At the HSE06 level, ZnCrF6 (R-3) (+1.2% uniaxial strain along [0001]) (remark: without LO-TO splitting) shows a top optical phonon of 667 cm⁻¹.

At the LDA level, CaF$_4$Sr (P4/mmm) (remark: doubtful: it includes the strain energy of another functional's geometry) shows an energy of mixing from CaF2 and SrF2 in the Fm-3m structure of 15.70 meV/atom.

At the PBEsol+SOC level, AsBaMn (P4/nmm) (using the BaMnP cell parameters) shows a calculated band gap of 0.0 eV.

At the SCAN+rVV10 level, CaMg$_2$S$_2$Se (Immm) shows a hole mass (harmonic mean over directions) of 0.498 m_e and an energy of mixing from CaMg2S3 and CaMg2Se3 in the Immm structure of 10.01 meV/atom.